First-principles data

triclinic BaAl2(P2O7)2 [No. 2]
functional: r²SCAN
percent change in lattice parameter a per 1% change in volume: 0.26
per cent change in b-axis length for a unit-cell volume change of 1 per cent: 0.22
% change in c per 1% change in cell volume: 0.47

rhombohedral Ca2P2Se6 [No. 148], at 600 K
functional: r²SCAN+rVV10
lattice thermal conductivity along the a axis: 1.6 W/(m·K)
κph ∥ b: 1.6 W/(m·K)
LTC along the c-axis: 0.40 W/(m·K)

rhombohedral CaTi(SO4)3 [No. 161]
functional: r²SCAN
remark: signs depend on the cell's orientation
e15 component of the piezoelectric stress tensor: 0.12 C/m2
e22 component of the piezoelectric stress tensor: 0.17 C/m2
e31 component of the piezoelectric stress tensor: 0.19 C/m2
e33 component of the piezoelectric stress tensor: 0.29 C/m2

monoclinic CuMg2V2O8 [No. 14]
functional: r²SCAN
rms vibrational amplitude of copper along a single axis at T = 298 K: 0.078 angstrom
rms vibrational amplitude of magnesium along a single axis at T = 298 K: 0.077 angstrom
rms vibrational amplitude of vanadium along a single axis at T = 298 K: 0.064 angstrom
rms vibrational amplitude of oxygen along a single axis at T = 298 K: 0.083 angstrom